{"formula": "Sr3Au4Al4", "sg": "Immm", "case": "(510) surface", "xc": "r2SCAN", "electron work function [eV]": 3.2}
{"formula": "GdCuSb2(1 0 3) surface", "sg": "P4/nmm", "xc": "r2SCAN", "electron work function [eV]": 4.2}
{"formula": "CaCu2Sn2(1 0 0) surface", "sg": "P4/nmm", "xc": "r2SCAN", "electron work function [eV]": 4.1}
{"formula": "LaGa2(11-22) surface", "sg": "P6/mmm", "xc": "r2SCAN", "electron work function [eV]": 3.6}
{"formula": "Mg4NiPb(0 1 0) surface", "sg": "Immm", "case": "spin polarization neglected", "xc": "r2SCAN", "electron work function [eV]": 3.6}
{"formula": "Zr2ZnN(10-11) surface", "sg": "P63/mmc", "xc": "r2SCAN", "electron work function [eV]": 3.5}
{"formula": "HfPdGe(1 1 2) surface", "sg": "Pnma", "xc": "r2SCAN", "electron work function [eV]": 4.5}
{"formula": "Pd4GaSi(1 1 4) surface", "sg": "Pnma", "xc": "r2SCAN", "electron work function [eV]": 4.8}